Calculated properties

* tetragonal MnGe2 (space group #140), (1 0 1) slab, 13.2 Å thick film: MS0 (remark: doubtful: it includes the strain energy of another functional's geometry) surface formation energy 1.19 J/m2
* SrPb2Te3 (space group P-3m1), (11-20) surface, 11.5 Å film: HSE06 surface formation energy 0.44 J/m2
* orthorhombic Ag3AsSe4 (space group #31), (1 0 0) slab, 11.9 Å thick film: PET-OMat-S (machine-learned potential) surface formation energy 0.17 J/m2
* rhombohedral Cd3MgSTe3 (space group #160), (11-20) slab, 4.5 Å thick film: LDA (remark: doubtful: it includes the strain energy of another functional's geometry) surface formation energy 0.36 J/m2
* SrPdTe (space group I41md), (110) surface, 4.7 Å film: optB88-vdW (remark: doubtful: it includes the strain energy of another functional's geometry) surface formation energy 0.64 J/m2
* IrRh3 (space group Pmmm), (110) surface, 10.9 Å film: PBEsol surface formation energy 2.51 J/m2
* rhombohedral GaCs3F6 (space group #148), (11-20) slab, 10.1 Å thick film: PBEsol (remark: doubtful: the cells may differ in a second way, such as a distortion that only some of them made, so their differences needn't come from the stated change) surface formation energy 0.26 J/m2
* BaSrAg2Zn2 (space group P-3m1), (11-20) surface, 9.2 Å film: MS1 (remark: doubtful: it includes the strain energy of another functional's geometry) surface formation energy 0.63 J/m2
* orthorhombic PtGeTe (space group #29), (0 1 0) slab, 12.6 Å thick film: PET-MAD-S 1.6 (machine-learned potential) surface formation energy 0.59 J/m2
* tetragonal Ru2NdGe2 (space group #139), (1 0 0) slab, 8.4 Å thick film: vdW-DF2 (remark: doubtful: it includes the strain energy of another functional's geometry) surface formation energy 1.40 J/m2
* TaNbN2 (space group P-62m), (10-10) surface, 5.9 Å film: HSE12 (remark: doubtful: it includes the strain energy of another functional's geometry) surface formation energy 3.51 J/m2
* tetragonal AlCuAg (space group #107), (1 0 0) slab, 7.8 Å thick film: LDA (remark: doubtful: it includes the strain energy of another functional's geometry) surface formation energy 1.62 J/m2